Calculated properties

formula & space group & case & functional & result & observed \\
\hline
Ag2Ga2Te3S & C2 & neutral S vacancy, S-rich & r2SCAN+rVV10 & E$_f$ 2.37 eV & - \\
B20 RhSi & P213 & - & r2SCAN & E$_f$ -0.80 eV per atom & formation enthalpy -122.17 kJ/mol \\